Computed values

a regular Si-N bond near the interface of Si3N4 on Si(001), 0.5 Å into the Si from interface 1, total charge 0, reaction: Si-N + H2O → Si-OH + H-N
functional: DFT-r2SCAN
remark: one path at one site in one model; the start is hardly a minimum; only H's modes are counted, with one too many at the saddle; not checked against measurements
ZPE correction to the forward barrier (H): 0.000 eV
ZPE correction to the forward barrier (D): 0.000 eV
ZPE(transition state) − ZPE(final state) for hydrogen: 0.023 eV
zero-point shift of the backward barrier, ²H: 0.016 eV
zero-point energy of the products minus that of the reactants, with hydrogen: -0.023 eV
change in reaction energy due to zero-point energy, deuterated: -0.016 eV

near-interface Si dangling bond with one O and two Si back-bonds at SiO2-covered Si0.75Ge0.25(001) strained to Si, 0.7 Å into the Si0.75Ge0.25 from interface 2, total charge 0, reaction: Si-H → bare Si + H on a nearby anion
functional: DFT-r2SCAN
remark: one path at one site in one model; only H's modes are counted; the same calculation in HSE06 missed its lab check
ZPE correction to the forward barrier (H): -0.079 eV
ZPE correction to the forward barrier (D): -0.056 eV
ZPE(transition state) − ZPE(final state) for hydrogen: -0.165 eV
zero-point shift of the backward barrier, ²H: -0.117 eV
zero-point energy of the products minus that of the reactants, with hydrogen: 0.086 eV
change in reaction energy due to zero-point energy, deuterated: 0.061 eV